First-principles data

Compound  Symmetry  System  Functional  Remark  Result
monoclinic zirconium dioxide  -  Ge–Nb defect pair (Ge(Zr)–Nb(Zr)), most favourable atomic arrangement for each defect charge  hybrid DFT (HSE06)  not checked against measurements  relaxation volume (charge -2, Fermi level at the valence band top) 6.6 Å³; relaxation volume (charge -2, Fermi level at the conduction band bottom) 7.7 Å³
zinc-blende aluminum arsenide  -  vacancy–H defect pair (V(Al)–H(i)), most favourable atomic arrangement for each defect charge  hybrid DFT (HSE06)  not checked against measurements  relaxation volume (charge -2, Fermi level at the valence band top) -4.8 Å³; relaxation volume (charge -2, Fermi level at the conduction band bottom) 1.8 Å³; slope of the formation energy with tensile biaxial strain in the (001) plane (charge -2, Fermi level at the valence band top) 24 meV/%; slope of the formation energy with tensile strain under uniaxial stress along [110] (charge -2, Fermi level at the valence band top, minimum over orientations) 4 meV/%; slope of the formation energy with tensile strain under uniaxial stress along [110] (charge -2, Fermi level at the valence band top, maximum over orientations) 19 meV/%
MgO  Fm-3m  Li on Mg's site next to N on O's site, in its lowest form at each charge  hybrid DFT (HSE06)  not checked against measurements  relaxation volume (charge -1, Fermi level at the valence band top) 3.4 Å³; relaxation volume (charge -1, Fermi level at the conduction band bottom) -7.0 Å³
HZO  Pc, monoclinic  C–Ga defect pair (C(O)–Ga(Hf)), ordered phase of the alloy, minimum-energy defect configuration at each q  hybrid DFT (HSE06)  not checked against measurements  relaxation volume (charge +3, Fermi level at the valence band top) 8.3 Å³; relaxation volume (charge +3, Fermi level at the conduction band bottom) 13.5 Å³; slope of the formation energy with tensile biaxial strain in the (001) plane (charge +3, Fermi level at the valence band top) -248 meV/%; slope of the formation energy with tensile strain under uniaxial stress along [100] (charge +3, Fermi level at the valence band top) -203 meV/%
2H-aluminum nitride  -  Zr–N defect pair (Zr(Al)–N(i)), most favourable atomic arrangement for each defect charge  DFT (r2SCAN)  not checked against measurements  relaxation volume (charge 0) 17.8 Å³; slope of the formation energy with tensile biaxial strain in the (001) plane (charge 0) -532 meV/%; slope of the formation energy with tensile strain under uniaxial stress along [100] (charge 0, minimum over orientations) -197 meV/%; slope of the formation energy with tensile strain under uniaxial stress along [100] (charge 0, maximum over orientations) -186 meV/%
zinc-blende gallium antimonide  -  Ga-on-Sb antisite (Ga(Sb)), most favourable atomic arrangement for each defect charge  HSEsol  not checked against measurements  relaxation volume (charge -1, Fermi level at the valence band top) -8.6 Å³; relaxation volume (charge -1, Fermi level at the conduction band bottom) -31.5 Å³; slope of the formation energy with tensile biaxial strain in the (001) plane (charge -1, Fermi level at the valence band top) 35 meV/%; slope of the formation energy with tensile strain under uniaxial stress along [110] (charge -1, Fermi level at the valence band top, minimum over orientations) -5 meV/%; slope of the formation energy with tensile strain under uniaxial stress along [110] (charge -1, Fermi level at the valence band top, maximum over orientations) 39 meV/%
niobium trialuminide  I4/mmm, tetragonal  B hopping between interstitial positions, B surrounded by 3 Al and 1 Nb at the rate-determining saddle point for three-dimensional diffusion  DFT (r2SCAN)  rough, from a coarse k-mesh  relaxation volume 13.6 Å³
nickel disilicide  Fm-3m, cubic  one C atom captured by the Ni monovacancy, carbon with 4 Si in its first coordination shell  DFT (r2SCAN)  rough, from a coarse k-mesh  relaxation volume 0.1 Å³